{"compound": "β-Si3N4", "system": "interstitial Mn atom", "method": "hybrid DFT (HSE06)", "distance between Mn and its nearest neighbor N in the 0 charge state [Å]": 2.48, "distance between Mn and its nearest neighbor Si in the -2 charge state [Å]": 2.33, "distance between Mn and its nearest neighbor Si in the -3 charge state [Å]": 2.36}